DFT results

According to transition-state theory on r2SCAN+rVV10, the reaction [C4H9S]* + MoCl5 → Cl* + [C4H9S]MoCl4 at a full inhibitor layer of butanethiol (bound by BuSH → C4H9S* + ½ H2; 5.6 per nm²) on Cu(110) (clean surface) (cell footprint 1.08 nm², gas pressure set to 10 Pa) (remark: not checked against measurements; a lower path may exist; from a constrained structure, not a true saddle; the adsorbed precursor is ionized, so this holds only at about one per cell; the top may be a constrained point on the way into the layer; with estimated vibrations) has a log10 of the frequency factor for reaction of the adsorbed molecule in s⁻¹ at 400 °C of 12.2.
At the transition-state theory on r2SCAN+rVV10 level, the reaction O-H* + Ru(EtCp)2 → O-Ru(EtCp)* + EtCpH (Ru(EtCp)2 = bis(ethylcyclopentadienyl)ruthenium) at a full inhibitor layer of (dimethylamino)trimethylsilane (bound by SiMe3(NMe2) + H* → SiC3H9* + C2H7N; 3.1 per nm²) on hydroxylated monoclinic HfO2(-111), with 2.3 terminal OH and 2.3 bridging OH per nm² (1.31 nm² cell, gas at 10 Pa) (remark: not checked against measurements; crowded by its periodic images; from a constrained structure, not a true saddle; with estimated vibrations) shows a log10 of the frequency factor for reaction of the adsorbed molecule in s⁻¹ at 250 °C of 13.2 and a base-10 logarithm of the unimolecular rate constant from the adsorbed state in s⁻¹ at 250 °C of -45.4.
According to transition-state theory on r2SCAN+rVV10, the reaction [C5HF6O2]* + Mo(CO)6 → [C5HF6O2]Mo(CO)5* + CO at a full inhibitor layer of hexafluoroacetylacetone (enol) (bound by Hhfac → C5HO2F6* + ½ H2; 2.6 per nm²) on Mo(110) (clean surface) (cell footprint 1.54 nm², gas pressure set to 10 Pa) (remark: not checked against measurements; a higher saddle may lie on the way; an unconfirmed saddle; with estimated vibrations) has a log10 of the frequency factor for reaction of the adsorbed molecule in s⁻¹ at 250 °C of 9.0.
According to transition-state theory on r2SCAN+rVV10, the reaction HfCl4 → HfCl3* + Cl* at a full inhibitor layer of butanethiol (bound by BuSH → C4H9S* + ½ H2; 5.3 per nm²) on W(110) with a (2×1) array of threefold-coordinated O adatoms at a coverage of 0.5 ML (cell footprint 1.70 nm², gas pressure set to 10 Pa) (remark: not checked against measurements; from a constrained structure, not a true saddle; with estimated vibrations) has a log10 of the frequency factor for reaction of the adsorbed molecule in s⁻¹ at 250 °C of 12.4 and a base-10 logarithm of the unimolecular rate constant from the adsorbed state in s⁻¹ at 250 °C of -32.8.
At the transition-state theory on r2SCAN+rVV10 level, the reaction O-H* + Ir(MeCp)(chd) → O-Ir(MeCp)(chd·H)* (Ir(MeCp)(chd) = (1,3-cyclohexadiene)(methylcyclopentadienyl)iridium) at a full inhibitor layer of (dimethylamino)trimethylsilane (bound by SiMe3(NMe2) + H* → SiC3H9* + C2H7N; 0.7 per nm²) on amorphous SiO2 with a methylated surface, used as a model of SiOCH, having 2.8 Si-CH3 and 1.4 OH per square nanometer (cell footprint 1.45 nm², gas pressure set to 10 Pa) (remark: not checked against measurements; one patch of a glass that a learned potential made; the slab may have a lower form; with estimated vibrations) shows a log10 of the frequency factor for reaction of the adsorbed molecule in s⁻¹ at 250 °C of 11.9 and a base-10 logarithm of the unimolecular rate constant from the adsorbed state in s⁻¹ at 250 °C of -6.9.
At the transition-state theory on r2SCAN+rVV10 level, the reaction Ru(EtCp)* + H2 → RuH* + EtCpH on hydroxylated monoclinic ZrO2(-111), with 4.5 bridging OH per nm², carrying the product of O-H* + Ru(EtCp)(dmpd) → O-Ru(EtCp)* + Hdmpd (cell footprint 1.33 nm², gas pressure set to 10 Pa) (remark: not checked against measurements; a barrierless path may exist; from a constrained structure, not a true saddle; includes a rearrangement of the surface; with estimated vibrations) shows a log10 of the frequency factor for reaction of the adsorbed molecule in s⁻¹ at 250 °C of 12.0 and a base-10 logarithm of the unimolecular rate constant from the adsorbed state in s⁻¹ at 250 °C of 11.0.
According to transition-state theory on r2SCAN+rVV10, the reaction HfCp(NMe2)3 → Hf(C5H5)(NMe2)2* + NMe2* (HfCp(NMe2)3 = (cyclopentadienyl)tris(dimethylamido)hafnium) at a full inhibitor layer of butyltrihydroxysilane (bound by Si(nBu)(OH)3 → SiC4H11O3* + ½ H2; 5.1 per nm²), less one molecule per cell, on bare Ru(0001) (1.57 nm² cell, gas at 10 Pa) (remark: not checked against measurements; from a constrained structure, not a true saddle; the reference layer relaxed to a lower form; with estimated vibrations) has a log10 of the frequency factor for reaction of the adsorbed molecule in s⁻¹ at 250 °C of 8.4 and a base-10 logarithm of the unimolecular rate constant from the adsorbed state in s⁻¹ at 250 °C of -36.3.
At the transition-state theory on r2SCAN+rVV10 level, the reaction Mo(MeCp)(CO)2(NO) → Mo(CO)2(NO)* + MeCp* (Mo(MeCp)(CO)2(NO) = dicarbonyl(methylcyclopentadienyl)(nitrosyl)molybdenum) on OH-terminated a-MoO3 (4.1 OH/nm²) as a model for molybdenum native oxide (cell footprint 1.46 nm², gas pressure set to 10 Pa) (remark: this method missed its lab check on sticking probabilities; a lower path may exist; a structure isn't fully relaxed; one patch of a glass that a learned potential made; the saddle may be that of another motion; with estimated vibrations) shows a log10 of the frequency factor for reaction of the adsorbed molecule in s⁻¹ at 250 °C of 12.0 and a base-10 logarithm of the unimolecular rate constant from the adsorbed state in s⁻¹ at 250 °C of -10.0.
According to transition-state theory on r2SCAN+rVV10, the reaction Hf(MeCp)2Me(OMe) → Hf(MeCp)2(OMe)* + Me* (with one of the surface's OH pulled off it and onto the Hf in the product's settled form, so that the unit has no bond to the surface; Hf(MeCp)2Me(OMe) = methoxo(methyl)bis(methylcyclopentadienyl)hafnium) on amorphous InGaZnO4 with 6.9 OH/nm² (cell footprint 1.16 nm², gas pressure set to 10 Pa) (remark: this method missed its lab check on sticking probabilities; one patch of a glass that a learned potential made; the slab has a lower form; with estimated vibrations) has a log10 of the frequency factor for reaction of the adsorbed molecule in s⁻¹ at 250 °C of 12.5 and a base-10 logarithm of the unimolecular rate constant from the adsorbed state in s⁻¹ at 250 °C of 7.0.
At the transition-state theory on r2SCAN+rVV10 level, the reaction [C2H3O2]* + MoF6 → F* + [C2H3O2]MoF5* at a full inhibitor layer of acetic acid (bound by AcOH → C2H3O2* + ½ H2; 5.6 per nm²) on bare TiN(100) (1.78 nm² cell, gas at 10 Pa) (remark: not checked against measurements; each molecule is taken to wait as the bound ion; from a constrained structure, not a true saddle; the adsorbed precursor is ionized, so this holds only at about one per cell; with estimated vibrations) shows a log10 of the frequency factor for reaction of the adsorbed molecule in s⁻¹ at 400 °C of 10.8 and a base-10 logarithm of the unimolecular rate constant from the adsorbed state in s⁻¹ at 400 °C of 6.5.
At the transition-state theory on r2SCAN+rVV10 level, the reaction Ru(acac)2(CO)2 → RuC12H14O6* (in which its C bonds to the surface's O; Ru(acac)2(CO)2 = bis(acetylacetonato)dicarbonylruthenium) on amorphous TiO2 with 4.1 OH per nm² (1.46 nm² cell, gas at 10 Pa) (remark: this method missed its lab check on sticking probabilities; a lower, reacted state exists; one patch of a glass that a learned potential made; with estimated vibrations) shows a log10 of the frequency factor for reaction of the adsorbed molecule in s⁻¹ at 250 °C of 13.2 and a base-10 logarithm of the unimolecular rate constant from the adsorbed state in s⁻¹ at 250 °C of 2.3.
At the transition-state theory on r2SCAN+rVV10 level, the reaction [C5H14NSi]* + HfCl4 → Cl* + [C5H14NSi]HfCl3* at a full inhibitor layer of (dimethylamino)trimethylsilane (bound by SiMe3(NMe2) → SiC5H14N* + ½ H2; 1.9 per nm²) on Ir(111) (clean surface) (cell footprint 1.59 nm², gas pressure set to 10 Pa) (remark: not checked against measurements; a higher saddle may lie on the way; an unconfirmed saddle; with estimated vibrations) shows a log10 of the frequency factor for reaction of the adsorbed molecule in s⁻¹ at 250 °C of 13.1 and a lg(rf / s⁻¹) per site, reverse reaction excluded, T = 250 °C of 4.1.